Computed values

Crystal; Space group; Method; Lattice thermal conductivity along a at 300 K by the Boltzmann equation in r2SCAN [W/(m K)]; Lattice thermal conductivity along b at 300 K by the Boltzmann equation in r2SCAN [W/(m K)]; Lattice thermal conductivity along c at 300 K by the Boltzmann equation in r2SCAN [W/(m K)]; Free path beyond which half of the heat is carried at 300 K by the Boltzmann equation in r2SCAN [nm]; Mean lattice thermal conductivity with one isotope of each element at 300 K by the Boltzmann equation in r2SCAN [W/(m K)]; Share of the heat-carrying phonons' scattering that is by four-phonon collisions at 300 K by the Boltzmann equation in r2SCAN [%]
Ga₄Sc₄O₁₁; P1; r²SCAN; 2.82; 2.99; 2.72; 17.3; 2.85; 10.5